[DFT-PBEsol] Ag3CuIn3 intermetallic in P6_3/mmc, (0001) surface plane, 11.2 Å film: E_vac − E_F = 4.36 eV
[DFT-HSE06] MgPtIn4 intermetallic in I4/mcm, (100) surface plane, 6.9 Å film: E_vac − E_F = 3.95 eV
[r2SCAN+D3(BJ)-ATM+SOC] W2P3 in C2/m, (100) surface, 10.4 Å film: E_vac − E_F = 5.45 eV
[DFT-r2SCAN] TiAgAl2 intermetallic in I-4m2, (100) surface plane, 3.9 Å film: E_vac − E_F = 3.87 eV
[DFT-r2SCAN] Y4SiGeS2(100) surface in I-4m2, 5.6 Å film: E_vac − E_F = 3.54 eV
[DFT-HSE06] CaIrGaAl in R3m, (11-20) surface, 4.3 Å film: E_vac − E_F = 3.05 eV
[HSEsol] Fe4Co3 intermetallic in R-3m, (0001) surface plane, 17.0 Å film: E_vac − E_F = 4.04 eV
[DFT-r2SCAN] ZrVTe4 (zirconium vanadium telluride), neutral Te vacancy (next to 1 V and 2 Zr) in a sheet, 36-atom cell (remark: doubtful): E_vac − E_F = 5.26 eV
[DFT-r2SCAN] IrRh2Ni2Al5 intermetallic in R3m, (11-20) surface plane, 8.3 Å film: E_vac − E_F = 4.97 eV
[DFT-r2SCAN] Mo2C in R-3m, (11-20) surface, 8.9 Å film: E_vac − E_F = 3.99 eV; vs experiment: Mo2C (phase not stated): work function 4.74 eV
[DFT-PBEsol] HgSe (mercury selenide) in Pmmn, (001) surface plane, 12.8 Å film: E_vac − E_F = 4.78 eV
[DFT-PBEsol] ErTiGe (erbium titanium germanide) in P4/nmm, (001) surface plane, 7.6 Å film: E_vac − E_F = 2.89 eV
[DFT-PBEsol] BaCaAs2 (barium calcium arsenide) in P-6m2, (11-20) surface plane, 9.5 Å film: E_vac − E_F = 2.64 eV
[HSEsol] Zr4CN3(110) surface in P4/mmm, 11.5 Å film: E_vac − E_F = 2.40 eV
[DFT-r2SCAN] AlAsO4(100) surface in Cmmm, 9.0 Å film: E_vac − E_F = 7.79 eV
[HISS+SOC] Mg2Zr2Zn intermetallic, (001)-oriented slab, about 10 Å thick (on the ordered crystal's own axes), with In for the outermost Mg: E_vac − E_F = 3.77 eV
[DFT-r2SCAN] LaPdAg2In4 intermetallic in R-3m, (10-10) surface plane, 6.7 Å film: E_vac − E_F = 3.99 eV
[BLYP] Ti4Nb2Mo in P-1, (001) surface, 18.1 Å film: E_vac − E_F = 3.10 eV
[DFT-HSE06] V5Al2 intermetallic in C2/m, (001) surface plane, 19.9 Å film: E_vac − E_F = 3.51 eV
[DFT-PBEsol] RbKAu2 intermetallic in Amm2, (010) surface plane, 9.3 Å film (remark: doubtful: the cells may differ in a second way, such as a distortion that only some of them made, so their differences needn't come from the stated change): E_vac − E_F = 2.31 eV
[DFT (LDA)] Mg4AgCu intermetallic in I422, (100) surface plane, 9.7 Å film: E_vac − E_F = 3.69 eV
[DFT-PBEsol] Hf2Rh2Au intermetallic in P4/mbm, (100) surface plane, 11.0 Å film: E_vac − E_F = 3.90 eV
[DFT-PBEsol] SbBO3, Zn-for-Sb substitution in a sheet, 1 in 6 (remark: doubtful): E_vac − E_F = 5.87 eV
[WC] IrCu3Al6, (11-20) film, about 8 Å thick: E_vac − E_F = 4.67 eV
[DFT-PBEsol] Ti2V2Ir intermetallic in I4/mmm, (101) surface plane, 11.9 Å film: E_vac − E_F = 3.34 eV
[DFT-PBEsol] Au6In2Sn intermetallic in C2/m, (100) surface plane, 6.5 Å film: E_vac − E_F = 4.37 eV
[DFT-r2SCAN] Y5P4Sb(11-20) surface in R-3m, 6.0 Å film: E_vac − E_F = 3.87 eV
[DFT-HSE06] Nb6WPt intermetallic in I4/mmm, (100) surface plane, 11.4 Å film: E_vac − E_F = 4.43 eV
[TM] Sr2Sn2Bi, (110) film, about 9 Å thick (on the ordered crystal's own axes), with Ge for the outermost Sn: E_vac − E_F = 2.96 eV
[DFT-r2SCAN] Ca2Cu2Ga intermetallic, (100)-oriented slab, about 8 Å thick, with Ba for the outermost Ca: E_vac − E_F = 2.12 eV
[HSE12s] Sr2CaAu in Pnma, (010) surface, 5.2 Å film: E_vac − E_F = 2.40 eV
[AM05] Ag3Cu2 intermetallic in P4/nmm, (101) surface plane, 11.2 Å film: E_vac − E_F = 4.12 eV